Simulation summary

Compound, Space group, System, Method, Remark, Result, measured
RhSbSe3, Pnma, -, DFT-HSE06, -, calculated least direct gap 1.32 eV, -
B9O13Cl, C2, -, r2SCAN+rVV10, -, density 2.46 g/cm³; energy above competing phases 10 meV/atom; cohesive energy 6.62 eV/atom, -
FeCuAl2, I4/mmm, -, DFT-r2SCAN, -, density 5.63 g/cm³; cohesive energy 4.14 eV/atom; states at Fermi level 0.322 per eV per atom, -
CaTa2NbO6, Immm, species: H2O, DFT-r2SCAN, -, energy given off on taking up H2O 2.75 eV per molecule; mass that the first step takes up as H2O 1.5 %, -
MnNi6H3, R3, -, DFT-r2SCAN, -, net magnetic moment 0.61 μB per atom, -
As2SeS2, C2/c, -, DFT-HSE06, -, calculated band gap 0.84 eV, "As2SeS2 (amorphous): optical gap 1.79 eV (298 K, glass; edge at 15% transmission, 0.178 cm thick (absorption about 8 cm-1), optical transmission)"
LaSeBr, R-3m, -, HSEsol, -, calculated least direct gap 3.70 eV; density 4.90 g/cm³; energy above competing phases 90 meV/atom, -
scheelite-type NaGdW2O8, I-4, -, r2SCAN+U, the magnetic order is undecided, net magnetic moment 0.58 μB per atom, -